Compound; Theory; Shortest Rh(adsorbate)–Rh(surface) bond length [Å]; Shortest C-Rh distance (adsorbate C, surface Rh) [Å]; Maximum Rh-C bond length within the adsorbate [Å]; Longest C–C bond in the adsorbed species [Å]; Rh-H bond length of the adsorbed species [Å]; C-H bond length of the adsorbed species [Å]
Rh(C2H4)2 adsorbed on the Rh(100) surface; rev-vdW-DF2; 2.56; 2.10; 2.49; 1.48; 1.91; 1.15